DFT results

formula	system	theory	remark	result
reaction Ru(tmm)(CO)3(g) + 26/9 O3(g) → Ru(s) + 4 CO2(g) + 3 CO(g) + 7/3 H2(g) + 2/3 H2O(g)	tmm: trimethylenemethane	rev-vdW-DF2	this method missed its lab check, putting depositions too far uphill	electronic energy change of the reaction, ΔE -18.90 eV; free energy change of the reaction at 200 °C, 1 bar of each gas -23.22 eV; free energy change of the reaction at 300 °C, 1 bar of each gas -24.03 eV; free energy change of the reaction at 400 °C, 1 bar of each gas -24.84 eV
a-HfO2/a-In2O3 stack	O atom (bonded to 1 H at 0.97 Å and 3 In at 2.11 to 2.35 Å; bonded to the added H; 2.3 Å into the amorphous In2O3 from the interface) at an O vacancy with added NH (charge +5; spin moment 1 μB; 1.3 Å into the amorphous In2O3 from the interface) in a stack	HSE06 ΔSCF	atoms' shifts narrowly missed their lab check; one small model of the interface; the mean of any spin-split line; includes a wider rearrangement of the stack; atoms move off their sites; the passivant doesn't stay bonded at the defect	O 1s chemical shift relative to the same atom in the absence of the defect 2.46 eV
chlorine transfer to the surface (SiH3Cl* → SiH3* + Cl*) on Si-terminated Mo3Si(110) with an initial Si adatom density of 8.9 nm⁻²	1.35 nm² cell	r2SCAN+rVV10//rev-vdW-DF2	the same calculation in rev-vdW-DF2 missed its lab check on clean surfaces' barriers	ETS − EIS, with the adsorbed reactant as initial state 0.45 eV; reverse activation energy relative to the separately adsorbed products 1.53 eV; apparent activation energy relative to the gas-phase reactant 0.06 eV
Ga-Zn-O in the amorphous phase (Ga:Zn at. ratio 5:1)	O atom (bonded to 3 Ga; 3.24 Å from the defect) at an O vacancy with one H 2.1 Å away (charge -1; as H on metal; the missing O was bonded to 3 Ga; the metals nearest to the vacant site are Ga at 1.5 Å, Ga at 1.6 Å, Ga at 2.1 Å, Ga at 3.2 Å and Zn at 3.3 Å)	HSE06 on r2SCAN geometries	such values missed their lab check; a learned potential made the glass; metals trap two of the electrons	NQCC C_Q for ¹⁷O 5.58 MHz
V_Ga near the interface of HfO2 with the (0001) face of GaN	6.1 Å into the GaN from interface 1, the Ga face, (0001), of GaN against HfO2, at a site bonded to 4 N, Fermi level at the VBM of GaN, against α-Ga	r2SCAN	one site in one model; the defect moves or rebonds away from this site; not checked against measurements	formation energy for a defect charge of +3 6.68 eV; formation energy for a defect charge of +2 7.10 eV
aqueous [Hf(C2H4NO2)2(OH)3]⁻ ion	pentagonal bipyramidal, singlet, ligand bound by 2 amine N and 2 carboxyl O; ligand, in any protonation state: glycinate	ωB97M-V/SMD//B3LYP-D4 with no outer waters	-	IAO-derived charge on the hafnium atom 1.62 e; mean intrinsic atomic orbital charge per glycinate ligand -0.51 e; mean partial charge per coordinated hydroxide in the intrinsic atomic orbital basis -0.54 e; charge of the most positive hydrogen atom in the intrinsic atomic orbital basis 0.384 e
otherwise H-covered Ge(001)-2×1	reaction C3H7* → H* + C3H6(g) (β-hydride elimination; the group's β H atom goes to the Ge atom that bore the alkyl) at the two atoms of one dimer (Ge-C3H7 and Ge-H), 2.56 nm² cell	r2SCAN+rVV10	-	bond distance of the new H-Ge bond in the product state 1.54 Å
interphase-boundary diffusion of Zr along coincidence-matched Ru(0001)/Ti-terminated TiN(111)	matched at 16:13 surface cells, rotated by 13.9°, TiN strained by 0.3% and 0.3%	PBEsol	the same calculation in r2SCAN missed its lab check; an idealized interface	ΔE_sub of Zr relative to the most stable Zr state there 0.00 eV; substitutional zirconium–ruthenium vacancy pair energy relative to the most stable zirconium state there 1.38 eV